- cubic NbZrN2 (Fd-3m, #227): r2SCAN meta-GGA (remark: doubtful) total energy with respect to the P4/mmm-ordered phase -24.42 meV per atom
- tetragonal In2PAs (P-4m2, #115), at 2 GPa: PET-OMAD-S (machine-learned potential) softest optical mode frequency at q = 0 (negative if unstable) 53.41 1/cm
- NbW3S8 (Pmm2), +2.4% uniaxial strain along [001]: PBE+D3(BJ) atomic volume 17.9 Å³ per atom
- h-BN (P63/mmc, #194), -1.2% biaxial strain in the (0001) plane: DFT-LDA (remark: doubtful) hole conductivity effective mass (directional harmonic mean) 0.885 m0
- tetragonal InYN2 (I4/mmm, #139): r2SCAN meta-GGA conduction-band effective mass 0.17 m0
- tetragonal TeMoO6 (P4/mmm, #123): DFT (PBE) (remark: doubtful) density of states within about 0.2 eV of the Fermi energy 0.364 states/eV per atom
- tetragonal Zr2SiGeO8 (I-4, #82): HSE06@PBE computed Eg 6.20 eV
- orthorhombic NiCo2RuSi8 (Pmmm, #47), +1.5% biaxial strain in the (001) plane, other dimensions held: r2SCAN meta-GGA (remark: doubtful) E_strained − E_unstrained 7.373 meV per atom
- tetragonal NiScO3 (P4mm, #99), at 3 GPa: DFT (PBEsol) (V − V0)/V0 -2.167 %
- orthorhombic VHfO4 (Pmc21, #26): PET-OMat-S (machine-learned potential) VRH shear modulus G 24.01 GPa, VRH Young's modulus 65.30 GPa, polycrystalline Poisson's ratio ν (Hill average) 0.360, longitudinal wave velocity of the polycrystalline aggregate 5.010 km/s, transverse sound velocity vt of the polycrystalline aggregate 2.346 km/s, Debye temperature derived from elastic moduli 296.7 K
- tetragonal MnMg6LiO8 (P4/mmm, #123), -2% biaxial strain in the (100) plane: DFT (PBEsol) atomic volume 9.0 Å³ per atom
- CdO, 2D sheet, +1.2% biaxial strain in its plane: HSE06 hybrid DFT ionization potential (IP) 4.99 eV